formula, system, functional, remark, result
"fluorinated bixbyite Y2O3(111), with 9.3 F per nm²", "etch step *YF2 + *O + HF(g) + H2O(g) → *YF2-F + *O-H + H2O(g) (HF splitting its H-F bond over YF2 and O, with H2O as the proton's relay), at a site with one Y that starts bonded to O at 2.20, O at 2.22, O at 2.28, O at 2.33, F at 2.29 and F at 2.38 Å, 1.94 nm² cell", r2SCAN+rVV10, "one edge is a state of the slab's back; the surface has many forms, and lower ones may exist", "highest occupied level of the slab (before the step, relative to vacuum) -5.62 eV; lowest unoccupied level of the slab (before the step, relative to vacuum) -2.05 eV; highest occupied level of the slab (after the step, with any gaseous product gone, relative to vacuum) -5.94 eV; lowest unoccupied level of the slab (after the step, with any gaseous product gone, relative to vacuum) -2.38 eV"
GaN(101̄0) fully covered with Ga–NH₂ and N–H groups (one adsorbate per top-layer Ga or N), "band of the symmetric N-H stretch of weakly hydrogen-bonded NH2 bonded to Ga (one mode per cell) at the reacting site after the step N-H* + HfCl4 → N-HfCl3* + HCl, lateral cell size 1.0 nm²", PBEsol, not checked against measurements; the product may have lower forms, "infrared intensity (per cell, field normal to the surface) 8.0 km/mol"
N₂O* → NO* + N* on Mo(110) precovered with 1.7 C₆H₆/nm², simulation cell of 1.75 nm² in the surface plane, RPBE//rev-vdW-DF2, "the barrier may be too high, as the path starts above the reactants' lowest state; the layer rearranges into a higher form than its reference, and a lower one may exist; a lower path, on which other bonds change too, may exist", reverse activation barrier from the separately adsorbed products 2.68 eV; energy of the transition state relative to the gas-phase reactant -1.15 eV
diamond cubic Si, "substitutional S adjacent to the O interstitial, total magnetization (μB): 1 for q = +1, 0 for q = 0, metastable minimum for q = 0", DD-r2SCAN, such values missed their lab check, "relaxation energy (charge +1, from the geometry of charge 0) 0.24 eV; Huang Rhys factor (charge +1, from the geometry of charge 0) 9.3; effective phonon energy (charge +1, along the +1/0 configuration coordinate) 26 meV; effective phonon energy (charge 0, along the +1/0 configuration coordinate) 16 meV"